Compound  Symmetry  Case  Method  Result
Na1 Sb1 Te2  C2/c, #15  -  r²SCAN  mean atomic volume 33.4 A^3/atom
double perovskite Cs2NaScF6  -  -  r2SCAN+rVV10  total magnetic moment per atom 0.00 μB per atom
Rb3(CN)2Br  P-3m1  -  r²SCAN  ω_max(Γ) without LO-TO splitting 2142 cm⁻¹; dominant Raman peak position (120–400 cm⁻¹ window) 129 cm⁻¹; scattering efficiency S of the strongest band at Raman shifts from 120 to 400 cm⁻¹ 5.4 10⁻⁹ per cm and steradian; combined scattering efficiency of all Raman peaks from 120 to 400 cm⁻¹ (longitudinal optical phonons omitted) 5.5 10⁻⁹ per cm and steradian; fraction of the full spectrum's integrated Raman intensity due to the strongest line from 120 to 400 cm⁻¹ 3 %
Ga7 In2 Lu3 O18  Cm, #8  -  r²SCAN  crystal density 6.89 g/cm³; E_coh 5.43 eV/atom
O8 Pt3 Zn2  P2/m, #10  temperature: 300  r²SCAN  phonon mean free path at 50% cumulative lattice thermal conductivity at 300 K (BTE, r2SCAN) 145.9 nm
Pt2 Se1 Te1  R3m, #160  -  r²SCAN  r2SCAN resistivity of a square wire of width 8 nm at 300 K 24.9 μΩ·cm
Ba2 O6 Sn1 Ti1  Fm-3m, #225  -  r²SCAN  ion-clamped dielectric constant 4.87; frequency of the lowest Γ-point optical mode 127 cm⁻¹; highest Γ-point phonon frequency including LO–TO splitting 755 cm⁻¹
O6 Os2 Sr1  P-31m, #162  -  r²SCAN  total magnetic moment per atom 0.00 μB per atom